Simulation summary

formula; system; method; remark; result
amorphous Si2N2O with NH2, OH and NH surface densities of 1.7, 3.4 and 3.4 nm⁻², respectively; etch step (*N)(*O)2Si(OH) + H2O(g) + H2O(g) → (*N)(*O)Si(OH)2 + *OH + H2O(g) (H2O breaking the Si-O back bond, with a second H2O as the proton's relay), surface Si with pre-reaction bonds to O of 1.62, 1.63 and 1.63 Å and to N of 1.71 Å, of which the 1.63 Å one breaks, lateral cell area 1.18 nm²; rev-vdW-DF2//r2SCAN+rVV10; "r2SCAN+rVV10 missed its lab check on barriers; a better way to the gas may need less; its edge-sharing tetrahedra may be unusually reactive; one patch of a glass that a learned potential made; one site of one small amorphous model; the surface is metastable, as it has a lower form"; maximum energy increase from any state to any later state along the reaction path, counting desorption 1.58 eV
Si(100)-(2×1), with one H on each dimer atom; reaction Si-H* + La(iPrCp)3 → Si-La(iPrCp)2* + iPrCpH (ligand exchange on a hydrogen-ended surface), 1.18 nm² cell; rev-vdW-DF2//r2SCAN+rVV10; not checked against measurements; overall barrier height including desorption, max(E_j − E_i) over all states i and later states j 1.62 eV
hydroxylated wurtzite ZnO(0001) (5.6 bridging OH nm⁻²); reaction OH* + phenol → OPh* + H2O (surface group's replacement), cell cross-section 1.08 nm² parallel to the surface; HSE06-D3(BJ)//r2SCAN+rVV10; "not checked against measurements; no saddle was found; the barrier from the intact adsorbed state is unknown; the polar slab has an unscreened field; the product isn't quite the equation's"; energetic span δE, max(E_j − E_i) with state j after state i, desorption included 1.35 eV
inward C transport at the spin-polarized, ferromagnetic Ni(111) surface; 2.1 × 10¹⁴ C atoms/cm², migration from the most favorable site no deeper than 2.15 Å to the most favorable one 2.15–4.3 Å deep; r2SCAN+rVV10 on rescaled rev-vdW-DF2 geometries; the same calculation in rev-vdW-DF2 missed its lab check; energy barrier for the entire pathway, neglecting zero-point vibrational energy 2.26 eV
diffusion of Cl toward the bulk at the Si/Ti-terminated Ti5Si3(0001) surface; 2.1 × 10¹⁴ Cl atoms/cm², migration from the most favorable site no deeper than 2.15 Å to the most favorable one 2.15–4.3 Å deep; rev-vdW-DF2; "not checked against measurements; run without spin, though it may be magnetic"; "energy barrier for the entire pathway, neglecting zero-point vibrational energy 2.99 eV; ΔZPE‡ -0.01 eV; ν_0(300 °C) 4.5e+12 s⁻¹"
F out-diffusion at Si-terminated ZrSi2(021); c < a < b axes, F loading 9.8 atoms/nm² (6 per cell), one atom—the most weakly bound—moving from its preferred site 2.58–5.16 Å deep to its preferred site ≤ 2.58 Å deep, rest of the layer on the surface; RPBE on rescaled rev-vdW-DF2 geometries; "not checked against measurements; a lower minimum on the inner side makes the barrier from there higher; the saddle leads to a state with another adatom moved"; energy barrier for the entire pathway, neglecting zero-point vibrational energy 0.61 eV
beta-ZrF4 (-111); ligand transfer F* + Ga(CH3)3 → CH3* + GaF(CH3)2, which hands CH3 to a top Zr atom (originally bonded to 6 F), simulation cell with a 1.80 nm² cross-section parallel to the surface; ωB97M-V//r2SCAN+rVV10; "r2SCAN+rVV10 missed its lab check on barriers; a higher saddle may lie on the way; a lower path may exist; a more strongly bound state lies off this path"; highest overall barrier between any state and a later state, with the desorption step counted 1.74 eV
Cl out-diffusion at the Al-terminated γ-TiAl(110) surface; indices of the four-atom cell, 1.5 Cl atoms/nm², from its most stable site up to 2.15 Å deep to that on the surface; BEEF-vdW on rescaled rev-vdW-DF2 geometries; "not checked against measurements; metastable, as a structure with a displaced host atom lies lower; the saddle leads to a state with a displaced host atom"; energy barrier for the entire pathway, neglecting zero-point vibrational energy 0.14 eV
O diffusion into the Ru(10-10) surface; 3 O adatoms per cell (4.3 per nm²), the least tightly bound one going from its lowest-energy adsorbed state to its lowest-energy absorbed state up to 2.15 Å deep, the rest staying on the surface; rev-vdW-DF2; "not checked against measurements; the saddle leads to a state with another adatom moved"; energy barrier for the entire pathway, neglecting zero-point vibrational energy 3.34 eV
TiN(111), with a full layer of NH in the places of the next N; reaction N-H* + SiH2(NEt2)2 → N-SiH2(NEt2)* + HNEt2 (first ligand exchange), 0.93 nm² cell; RPBE//r2SCAN+rVV10; "r2SCAN+rVV10 missed its lab check on barriers; a higher saddle may lie on the way; the path ends above the lowest product, and the step's own rise may be far lower"; energetic span δE, max(E_j − E_i) with state j after state i, desorption included 2.20 eV
α-quartz SiO2(10-10) surface with 7.6 vicinal Si-OH groups per nm²; etch step (*O)3SiF + HF(g) + NH3(g) → (*O)2SiF2 + *OH + NH3(g) (HF breaking the Si-O back bond, with NH3 as the proton's relay), computational cell spanning 1.31 nm² in the surface plane; RPBE//r2SCAN+rVV10; "r2SCAN+rVV10 missed its lab check on barriers; a better way to the gas may need less; a higher saddle may lie on the way; a proton is already shared or passed in the adsorbed state; the reference surface relaxed to a lower form"; maximum energy increase from any state to any later state along the reaction path, counting desorption 2.18 eV
C diffusion into the Ti(0001) surface; 1.9 carbon atoms nm⁻², surface to subsurface (depth ≤ 2.15 Å), most stable site in each region; BEEF-vdW on rescaled rev-vdW-DF2 geometries; "the same calculation in rev-vdW-DF2 missed its lab check; magnetic, but relaxed without spin"; energy barrier for the entire pathway, neglecting zero-point vibrational energy 0.18 eV